DFT results

r²SCAN predicts that the orthorhombic RhPO4(101) surface [Pnma, orthorhombic] has a surface energy of 1.26 J/m2.
r2SCAN+rVV10 predicts that the monoclinic Ac2MgHfTe6(112) surface [P2_1/c, monoclinic] has a surface energy of 0.61 J/m2.
r²SCAN predicts that the hexagonal SrWN2(10-13) surface [P6_3/mmc, hexagonal] has a surface energy of 1.21 J/m2.
r2SCAN+rVV10 gives the trigonal SrPb2TeSe2(0001) surface [P-3m1, trigonal] a surface energy of 0.51 J/m2.
r²SCAN gives the monoclinic FeNiAs(11-2) surface [Pm, monoclinic] a surface energy of 0.97 J/m2.
r²SCAN predicts that the hexagonal SrAuAl(11-20) surface [P-6m2, hexagonal] has a surface energy of 0.81 J/m2.
r²SCAN predicts that the rhombohedral Y3IrPd3(3-2-12) surface [R-3, rhombohedral] has a surface energy of 1.37 J/m2.
r²SCAN predicts that the orthorhombic CoRuP2(101) surface [Pmn2_1, orthorhombic] (non-spin-polarized) has a surface energy of 1.35 J/m2.